First-principles data

r²SCAN+rVV10 gives Sr2TeBr2 (P-3m1, trigonal) a magnetization M of 0.0 μB per atom.

DFT (r2SCAN) predicts that the cesium rubidium samarium sulfide CsRbSm2S4 (Pmma, orthorhombic) has a cell volume per atom of 30 A^3/atom.